Simulation summary

## Mo substituting for Si at the (011) twin boundary in MnP-type NiSi, most stable site, one solute atom per 0.66 nm²
DFT-r2SCAN results
minimum Mo-Ni distance from the solute: 2.38 Å
minimum Mo-Si distance from the solute: 2.51 Å
Bader charge of the Mo solute: 0.66 e
Hirshfeld magnetic moment of the molybdenum solute: 0.00 μ_B
Voronoi volume VV of solute Mo: 14.0 Å^3